{"compound": "Mn₂Co", "space_group": "Imma", "method": "r2SCAN", "compression modulus [GPa]": 123}
{"compound": "ZrMoN", "space_group": "P4/nmm", "method": "r2SCAN", "shear modulus of elasticity [GPa]": 145, "Young's modulus [GPa]": 367}
{"compound": "Pb₂ZrMoO₆", "space_group": "C2", "method": "r²SCAN+U", "mean atomic volume [Å³ per atom]": 14.0}
{"compound": "Ta2CoB2", "space_group": "Immm", "system": "(112) surface", "method": "r2SCAN", "vacuum work function [eV]": 4.56}
{"compound": "Ti₂W₂C₃ (011̄5) surface", "space_group": "R3̄m", "method": "r2SCAN", "surface energy [J/m^2]": 2.26}
{"compound": "SnIrTeSe₆", "space_group": "P1̄", "method": "r²SCAN+rVV10", "heat of formation [eV/atom]": -0.23}
{"compound": "Na₂MnCr₂Se₆", "space_group": "C2/m", "method": "r2SCAN", "crystal density [g cm⁻³]": 4.61, "ΔE vs. competing phases [meV atom⁻¹]": 3, "E_coh per atom [eV/atom]": 3.49}
{"compound": "rutile HfO₂", "method": "HSE06", "computed smallest direct band-gap energy Eg,dir [eV]": 5.63, "measured": "HfO2 (phase not stated): smallest direct gap 5.9 eV"}
{"compound": "Si2Se3", "space_group": "P-3", "method": "r²SCAN+rVV10", "heat of formation [eV/atom]": -0.44}
{"compound": "LiNd₂RuO₆ (011) surface", "space_group": "P2₁/c", "method": "r2SCAN", "remark": "4f levels left out", "IP [eV]": 4.36}
{"compound": "PmBr₃", "space_group": "R3̄", "method": "r²SCAN+rVV10", "heat of formation [eV/atom]": -2.10}
{"compound": "Ag₃ScZrTe₅", "space_group": "C2/m", "method": "r²SCAN+rVV10", "magnetic moment per atom [μB per atom]": 0.00}
{"compound": "Fe₃TaSe₅", "space_group": "P3m1", "method": "r²SCAN+rVV10", "maximum magnetic moment on an individual atom [μB]": 3.18, "saturation magnetization [T]": 0.05, "magnitude of the spin polarization at the Fermi level [%]": 34, "energy by which FM order is favored over the best competing order [meV per magnetic atom]": -86}
{"compound": "NiSnSb2S6", "space_group": "P21/c", "method": "r²SCAN+rVV10", "mean atomic volume [Å³ per atom]": 21.8}
{"compound": "CaCu₃Tc₄O₁₂", "space_group": "Im3̄", "method": "r²SCAN+U+rVV10", "remark": "the magnetic order is undecided", "magnetic moment per atom [μB per atom]": 0.00}
{"compound": "Hf₃P₂S₃", "space_group": "P2₁/m", "method": "r²SCAN+rVV10", "heat of formation [eV/atom]": -1.44}
{"compound": "Ca₂Fe₃IrSi₄", "space_group": "P1", "method": "r2SCAN", "heat of formation [eV/atom]": -0.51}
{"compound": "α-MnTe", "space_group": "P6₃/mmc", "method": "r²SCAN+rVV10", "maximum magnetic moment on an individual atom [μB]": 4.35, "saturation magnetization [T]": 0.00, "energy by which FM order is favored over the best competing order [meV per magnetic atom]": -163, "measured": "ordered moment 5 μB (NiAs type, for Mn)"}
{"compound": "MgW₂CoP₄", "space_group": "Pnnm", "method": "r²SCAN+rVV10", "maximum magnetic moment on an individual atom [μB]": 1.81, "saturation magnetization [T]": 0.00, "magnitude of the spin polarization at the Fermi level [%]": 0.00, "energy by which FM order is favored over the best competing order [meV per magnetic atom]": -107}
{"compound": "TaReIr", "space_group": "I4₁/amd", "method": "r2SCAN", "mean atomic volume [Å³ per atom]": 15.5}
{"compound": "Be₃Al₂C₃", "space_group": "R3m", "method": "r2SCAN", "mean atomic volume [Å³ per atom]": 8.3}
{"compound": "Cr₅B₃", "space_group": "I4/mcm", "method": "r2SCAN", "crystal density [g cm⁻³]": 6.73, "ΔE vs. competing phases [meV atom⁻¹]": 39, "E_coh per atom [eV/atom]": 4.78, "density of states at the Fermi energy [per eV per atom]": 0.70}
{"compound": "MgInO₂", "space_group": "Pmmn", "method": "r2SCAN", "crystal density [g cm⁻³]": 4.91, "ΔE vs. competing phases [meV atom⁻¹]": 52, "E_coh per atom [eV/atom]": 4.66}
{"compound": "In", "space_group": "R3̄m", "system": "no spin", "method": "r2SCAN", "heat of formation [eV/atom]": -0.01}